Simulation summary

Hf(NMe2)4 adsorbed on GaN(0001), with NH2 on three in four of the top Ga atoms and NH3 on the rest, coverage 0.95 per nm², intact
functional: HSE06-D3//r2SCAN+rVV10
remark: not checked against measurements; the slab has an unscreened polarization field
adsorption energy (negative if bound): -0.77 eV

CO on β-Si3N4(0001) (6.0 F/nm², 6.0 NH/nm²), molecularly adsorbed at 0.67 per nm²
functional: RPBE-D3//r2SCAN+rVV10
remark: not checked against measurements
adsorption energy (negative if bound): -0.19 eV

AlMe3 adsorbed on α-quartz SiO2(0001) with 9.7 geminal silanols per nm², molecularly adsorbed at 0.70 per nm²
functional: RPA@PBEsol//r2SCAN+rVV10
remark: not checked against measurements; counts from the monomer, though the vapour can be largely dimers
adsorption energy (negative if bound): -0.76 eV

AlEt3 adsorbed on bare Ir(111), molecularly adsorbed at 0.98 per nm²
functional: r2SCAN+rVV10
remark: this method missed its lab check; partly dissociated, with a bond stretched by over 18%; counts from the monomer, though the vapour can be largely dimers
adsorption energy (negative if bound): -3.40 eV

Ru(tmm)(CO)3 adsorbed on Ru(0001) precovered with 3.1 tmm per nm², 1.59 nm² cell, tmm: trimethylenemethane
functional: RPBE//rev-vdW-DF2
remark: the same calculation in rev-vdW-DF2 missed its lab check on clean surfaces
adsorption energy E_ads (negative = bound): 0.37 eV

Al(NMe2)3 adsorbed on hydroxylated monoclinic HfO2(-111), with 2.3 terminal OH and 2.3 bridging OH per nm², molecularly adsorbed at 0.76 per nm²
functional: ωB97M-V//r2SCAN+rVV10
remark: not checked against measurements; counts from the monomer, though the vapour can be largely dimers
adsorption energy (negative if bound): -3.71 eV

MoCl5 adsorbed on a-Si2N2O (1.7 NH2 nm⁻², 3.4 OH nm⁻², 3.4 NH nm⁻²), molecularly adsorbed at 0.85 per nm²
functional: ωB97M-V//r2SCAN+rVV10
remark: not checked against measurements; one small patch, and a learned potential made the glass; the surface is metastable, as it has a lower form; a bond of the surface opens
adsorption energy (negative if bound): -1.56 eV

Zr(OtBu)4 adsorbed on hydroxylated α-Al2O3(0001), with 15.3 bridging OH per nm², coverage 0.73 per nm², intact
functional: r2SCAN+rVV10
remark: not checked against measurements
adsorption energy (negative if bound): -1.11 eV